DFT results

We ran optPBE-vdW on the (111) surface of NbMo (Fd-3m) (thickness t = 11.1 Å) and found that its vacuum work function is 4.11 eV.
When the (100) surface of Ti8ZnSb2 (C2/m) (13.5 Å film) is calculated with r2SCAN meta-GGA, the vacuum work function is 4.15 eV.
We ran HSE06 hybrid DFT on the (100) surface of ZrIr2In (I4/mmm) (thickness t = 4.3 Å) and found that its vacuum work function is 4.00 eV.
When the (100) surface of CuGa2AsTe2 (I-4m2) (thickness t = 10.4 Å) is calculated with DFT (PBEsol), the vacuum work function is 4.11 eV.